When GeSi5 [P-3m1] is calculated with GLLB-SC, the hole mass (harmonic mean over directions) is 0.207 m_e.